Calculated properties

DFT (r2SCAN) run on vanadium selenide (VSe2), substitutional I on the Se site (I_{Se}) in a sheet, 12.5% I doping finished: height difference Δz between the highest and lowest atoms = 3.461 Å, mean distance between the dopant and its 3 nearest neighbours = 2.767 Å, ΔA_atom/A_atom = 2.057 %
DFT (r2SCAN) run on Bi2Sb4SeTe8, neutral Se-on-Sb antisite (site 3 of 4) in a sheet, 30-atom cell finished: height difference Δz between the highest and lowest atoms = 7.731 Å, average outward relaxation of the first-neighbor shell around the defect = 0.119 Å, maximum host-atom displacement Δr_max = 0.775 Å
DFT (r2SCAN) run on calcium manganese bromide (Ca2MnBr6), neutral Ca monovacancy (V_{Ca}) in a sheet, 27-atom host supercell finished: height difference Δz between the highest and lowest atoms = 3.758 Å, average outward relaxation of the first-neighbor shell around the defect = 0.177 Å, maximum host-atom displacement Δr_max = 0.746 Å
DFT (PBEsol) run on CaTiF6, (001) film, about 8 Å thick, with H for the outermost F finished: height difference Δz between the highest and lowest atoms = 7.848 Å, nearest-neighbour distance from a substitution site to the rest of the slab = 1.706 Å
r2SCAN+D3(BJ) run on monoclinic zirconium niobium telluride (ZrNb2Te6) (C2/m), two-dimensional (2D) nanosheet, 1 ML finished: height difference Δz between the highest and lowest atoms = 3.717 Å, cell length a = 3.757 Å, b = 19.67 Å
DFT (r2SCAN) run on ordered SnTe0.25S1.75, neutral Sn monovacancy (V_{Sn}) (next to 6 S) in a sheet, 36-atom host supercell finished: height difference Δz between the highest and lowest atoms = 4.031 Å, average outward relaxation of the first-neighbor shell around the defect = -0.249 Å, maximum host-atom displacement Δr_max = 0.842 Å
DFT (PBEsol) run on UB2O6, neutral O monovacancy (V_{O}) (next to 1 U) in a sheet, 27-atom host supercell finished: height difference Δz between the highest and lowest atoms = 3.783 Å, average outward relaxation of the first-neighbor shell around the defect = 0.170 Å, maximum host-atom displacement Δr_max = 0.204 Å
DFT (r2SCAN) run on Sn3S4Se2, neutral Se vacancy in a sheet, 27-atom cell finished: height difference Δz between the highest and lowest atoms = 3.562 Å, average outward relaxation of the first-neighbor shell around the defect = 0.081 Å, maximum host-atom displacement Δr_max = 0.571 Å